Computed values

| Formula | Symmetry | Theory | Mean atomic volume [Å³ per atom] |
|---|---|---|---|
| Y₂NbO₅ | P-1 | DFT-r2SCAN | 16.4 |
| Ra₂SiO₄ | P-3m1 | DFT-r2SCAN | 18.3 |
| CrSi2O5 | C2/m | r2SCAN+U | 15.0 |
| AuRhGe₂S₆ | C2/c | r2SCAN+rVV10 | 21.1 |
| Cr₂MnAs₂ | Imm2 | r2SCAN+rVV10 | 16.9 |
| Cu3Si4O10(OH)2·H2O | P1 | r2SCAN+U+rVV10 | 9.9 |
| Li₂FeN₂ | Ibam | DFT-PBEsol | 9.5 |
| Ni₂CuSi₂ | C2/c | DFT-r2SCAN | 11.9 |